DFT results

When the reaction O-H* + MoCl5 → O-MoCl4* + HCl at a full inhibitor layer of ethanol (bound by EtOH + OH* → C2H5O* + H2O; 3.4 per nm²), less one molecule per cell, on OH-terminated amorphous SiO2 (4.1 OH nm⁻²) (surface cell area 1.45 nm², p = 10 Pa) is calculated with transition-state theory on r²SCAN+rVV10 (remark: not checked against measurements; from a constrained structure, not a true saddle; one patch of a glass that a learned potential made; the slab has a lower form; with estimated vibrations), the log10 of the net rate per site in s⁻¹, ignoring competing reactions (250 °C) is 2.6, the log10 of the net rate per site in s⁻¹, ignoring competing reactions (400 °C) is 1.9 and the log10 of the net rate per site in s⁻¹, ignoring competing reactions (550 °C) is 1.5.
We ran transition-state theory on optB88-vdW//r²SCAN+rVV10 on the reaction [C4H7O]* + Hf(NEtMe)4 → NEtMe* + [C4H7O]Hf(NEtMe)3* (Hf(NEtMe)4 = tetrakis(ethylmethylamido)hafnium) at a full inhibitor layer of butanal (bound by butanal → C4H7O* + ½ H2; 3.8 per nm²) on clean Ru(0001) (surface cell area 1.57 nm², p = 10 Pa) (remark: not checked against measurements; a product has no bond to the surface, and might desorb; from a constrained structure, not a true saddle; the product can fall back, so it assumes a further step that takes 1 s; with estimated vibrations) and found that its log10 of the net rate per site in s⁻¹, ignoring competing reactions (150 °C) is -17.0, its log10 of the net rate per site in s⁻¹, ignoring competing reactions (250 °C) is -15.1 and its log10 of the net rate per site in s⁻¹, ignoring competing reactions (350 °C) is -15.1.
When the reaction [C4H11N]* + HfCl4 → [C4H11N]·HfCl4 at a full inhibitor layer of butylamine (bound by BuNH2 → C4H11N*; 1.7 per nm²), less one molecule per cell, on amorphous Si3N4 with surface densities of 4.3 NH2 and 4.3 NH per nm² (surface cell area 1.16 nm², p = 10 Pa) is calculated with transition-state theory on r²SCAN+rVV10 (remark: not checked against measurements; its edge-sharing tetrahedra may be unusually reactive; one patch of a glass that a learned potential made; the reference layer relaxed to a lower form; the slab has a lower form; with estimated vibrations), the log10 of the net rate per site in s⁻¹, ignoring competing reactions (150 °C) is -19.7, the log10 of the net rate per site in s⁻¹, ignoring competing reactions (250 °C) is -11.9 and the log10 of the net rate per site in s⁻¹, ignoring competing reactions (350 °C) is -6.8.